We ran HISS on O vacancy in the vicinity of the a-SiO₂/a-La₂O₃ interface (1.8 Å deep in a-La₂O₃, measured from interface 1) (remark: one site in one model; a metastable level in HSE06; the glass itself may hold the carrier; the defect moves or rebonds away from this site; a nearby site is lower; a lower state of another sort isn't counted; a lower structure may be missing; the same calculation in HSE06 missed its lab check) and found that its E(+2/+1) − EV, with EV of amorphous La₂O₃ is 5.04 eV.